Computed values

Calculations on UIr2Ge2 (space group I4/mmm) (+3% biaxial strain in the (001) plane, other dimensions held) with GGA-PBEsol (remark: not the ground state) yield an electronic DOS in a window of about ±0.2 eV centered on the Fermi energy of 1.971 states/eV per atom, an electron spin polarization in an energy window around E_F of 75.30 %, a maximum site-projected spin moment of 2.158 Bohr magnetons, a strain energy per atom of 36.31 meV atom⁻¹ and a mean in-plane stress (negative in compression) of 10.43 GPa.

With HISS, we obtain for AsAl3N3Sb (space group Cm) an electronic DOS in a window of about ±0.2 eV centered on the Fermi energy of 0.045 states/eV per atom.

With LDA, we obtain for Ga2Sb2Se3Te3 (space group P2/m) an electronic DOS in a window of about ±0.2 eV centered on the Fermi energy of 0.371 states/eV per atom.

With HSE, we obtain for NbTaInC (space group P-3m1) an electronic DOS in a window of about ±0.2 eV centered on the Fermi energy of 0.331 states/eV per atom, a Hill shear modulus of 115.8 GPa, an isotropic Young's modulus in the Voigt–Reuss–Hill (VRH) scheme of 286.8 GPa, a C11 of 332.0 GPa, a C12 of 87.25 GPa and a C13 of 124.6 GPa.

With r²SCAN, we obtain for La2CoN3 (space group Immm) an electronic DOS in a window of about ±0.2 eV centered on the Fermi energy of 0.251 states/eV per atom, an electron spin polarization in an energy window around E_F of -66.65 % and a maximum site-projected spin moment of 1.580 Bohr magnetons.

Calculations on Ca2Al3Ga5 (space group Amm2) (+1% biaxial strain in the (010) plane) with rSCAN yield an electronic DOS in a window of about ±0.2 eV centered on the Fermi energy of 0.209 states/eV per atom.

With r²SCAN, we obtain for InAuAs2 (space group C2/m) (-0.8% biaxial strain in the (001) plane) an electronic DOS in a window of about ±0.2 eV centered on the Fermi energy of 0.229 states/eV per atom, an average v_F of 9.104 10⁵ m/s, a strain energy per atom of 1.155 meV atom⁻¹ and a mean in-plane stress (negative in compression) of -0.949 GPa.

Calculations on Hf2InTe4 (space group P2/m) (+3% uniaxial strain along [010], other dimensions held) with r²SCAN yield an electronic DOS in a window of about ±0.2 eV centered on the Fermi energy of 0.422 states/eV per atom, a strain energy per atom of 6.371 meV atom⁻¹ and an applied uniaxial stress (σ > 0 for tension) of 1.905 GPa.

With GGA-PBEsol, we obtain for TaPt6Sn (space group P4/mmm) (-3% biaxial strain in the (001) plane) an electronic DOS in a window of about ±0.2 eV centered on the Fermi energy of 0.599 states/eV per atom, a strain energy per atom of 34.07 meV atom⁻¹ and a mean in-plane stress (negative in compression) of -12.24 GPa.

Calculations on CrRu5 (space group P-62m) with GGA-PBEsol yield an electronic DOS in a window of about ±0.2 eV centered on the Fermi energy of 0.850 states/eV per atom.

Calculations on Sr4Al2Ge2BiAs (space group Pm) with r²SCAN yield an electronic DOS in a window of about ±0.2 eV centered on the Fermi energy of 0.218 states/eV per atom.

With WC, we obtain for PuSb (plutonium antimonide) (space group P4/mmm) an electronic DOS in a window of about ±0.2 eV centered on the Fermi energy of 2.381 states/eV per atom, an average v_F of 1.344 10⁵ m/s, an electron spin polarization in an energy window around E_F of 80.78 % and a maximum site-projected spin moment of 4.974 Bohr magnetons. As measured, PuSb (NaCl type, Fm-3m) has an ordered moment of 0.75 μB (for Pu, ferromagnetic phase).